PBEsol ΔSCF on r²SCAN+rVV10 geometries predicts that a Si atom (in SiH3; bonded to 3 H, and to 2 Ni and Si of the surface) of reacted SiH4 (split into SiH3 (on Ni and Si) and H (on Si)) on clean NiSi(010) surface (indexed in Pnma with b as the shortest axis) (0.89 nm⁻² coverage) (remark: not checked against measurements; the thin slab distorts; the surface is metastable, as it has a lower form; other products may be lower) has an EB(Si 2p3/2) + Φ(adsorbate-free surface) − EB(Si 2p3/2 of Si bonded to 4 H in gas-phase SiH4) of -2.19 eV.